DFT results

HSE06-D3(BJ)//r2SCAN+rVV10 with a ωB97M-V cluster correction gives the etch step (*Ge)2(*GeH)GeBr + HCl(g) → (*Ge)2GeBrCl + *GeH2 (HCl breaking the Ge-Ge dimer bond) on H-Ge(100) surface (2×1, 1 H on each dimer atom) (in-plane cell area of 1.28 nm²) (remark: r2SCAN+rVV10 missed its lab check on barriers; a lower path may exist) a reaction barrier measured from the adsorbed initial state of 1.75 eV, a barrier height relative to the separated reactants of 1.52 eV and a back-reaction barrier of 1.47 eV.